First-principles data

We ran r2SCAN meta-GGA on a (10-2) slab of In1 O9 Ta3 [No. 11] (terminated by 2 O over 2 O and O) and found that its computed E_gap at the surface is 2.90 eV.

We ran r2SCAN with HSE06 band edges on a Zn-on-Li substitution in I6 Li2 O18 Pt1 [No. 143] (site 1a at 0 0 0) and found that its 300 K emission peak width (FWHM) for capture of a VBM hole by the 0 charge state is 0.64 eV.

When a (010) slab of Cd2 Hg1 Te3 [No. 9] (terminated by HgCdTe2 over Cd2Te2, from the bulk band edges) is calculated with HSE06 hybrid DFT, the ionization potential (IP) is 5.62 eV.

When a (0001) slab of Cr2 Mn3 Te8 [No. 164] (terminated by 3 Te over Te) is calculated with r2SCAN+rVV10, the work function φ is 5.11 eV.

We ran r2SCAN with HSE06 band edges on a Ge-on-Sb substitution in Al1 Hf2 Pd2 Sb1 [No. 122] (in the growth that favours it most) and found that its defect formation energy at mid-gap is 0.85 eV.

We ran r2SCAN meta-GGA on a (001) slab of B4 Ca2 Rh5 [No. 69] (terminated by half a layer of Rh over Ca) and found that its E_surf is 2.27 J/m².

When a Zn substitutional in diamond-cubic germanium (in the growth that favours it most) is calculated with r2SCAN with HSE06 band edges (remark: further charges may be stable), the formation energy at the VBM for charge state -1 is 1.17 eV and the formation energy at the VBM for charge state -2 is 1.44 eV.

We ran r2SCAN+rVV10 with HSE06 band edges on a H self-interstitial in AgVO3·H2O [No. 62] and found that its trap level Et − Ev (+1/0) is 2.11 eV and its trap depth Ec − Et (+1/0) is 1.23 eV.

When a (10-17) slab of ilmenite-type zinc metastannate [No. 148] (terminated by O over ZnO and SnO) is calculated with r2SCAN meta-GGA, the offset of occupied surface levels above the VB edge is 0.50 eV and the mean of the two principal surface stresses (tension positive) is 1.0 N/m.

When a (0001) slab of dysprosium hexacyanocobaltate [No. 194] (terminated by half a layer of Co over 3 C) is calculated with r2SCAN meta-GGA, the mean surface energy γ is 0.89 J/m², the offset of occupied surface levels above the VB edge is 2.79 eV, the energy of the lowest unoccupied surface state below the CBM is 1.69 eV and the isotropic part of the mean tensile surface stress is 0.2 N/m.

We ran r2SCAN meta-GGA on a (001) slab of Eu1 Mg1 Pb1 [No. 62] (terminated by Eu over Pb) and found that its mean of the two principal surface stresses (tension positive) is 0.5 N/m.

We ran r2SCAN meta-GGA on the (0001) surface of C14 SrMg2 [P63/mmc] (ending in Sr over Mg) and found that its work function φ is 2.71 eV.

When the (100) surface of BaTe3 [P-421m] (ending in Te over BaTe) is calculated with r2SCAN+rVV10, the offset of occupied surface levels above the VB edge is 0.15 eV and the mean of the two principal surface stresses (tension positive) is 0.4 N/m.

We ran r2SCAN+rVV10 with HSE06 band edges on Mo on the Se site in 3R-molybdenum diselenide (site 3a at 0 0 0.42) and found that its trap level Et − Ev (+1/0) is 0.25 eV, its trap depth Ec − Et (+1/0) is 1.16 eV, its trap level Et − Ev (0/-1) is 0.68 eV and its trap depth Ec − Et (0/-1) is 0.72 eV.

When an Al-on-Zr substitution in As6 O24 Sr1 Zr4 [No. 148] (site 6c at 0 0 0.15, in the growth that favours it most) is calculated with r2SCAN with HSE06 band edges (remark: further charges may be stable), the formation energy at the VBM for charge state +1 is 2.04 eV, the formation energy at the VBM for charge state 0 is 1.98 eV and the formation energy at the VBM for charge state -1 is 3.77 eV.

When the (110) surface of ThMoB4 [Cmmm] (ending in 2 B over Th) is calculated with r2SCAN meta-GGA, the mean of the two principal surface stresses (tension positive) is 2.5 N/m.